Calculated properties

Task: estimate the r2SCAN+rVV10//rev-vdW-DF2 result for the dissociation of SiI3OCH3* into SiI2OCH3* and I* on the Si-terminated HfSi(210) surface (lattice parameters b < c < a) (remark: the same calculation in rev-vdW-DF2 missed its lab check; an adsorbate has partly split; it probably has a faster way to split).
Answer: intrinsic activation energy of the surface step, from the adsorbed reactant 0.08 eV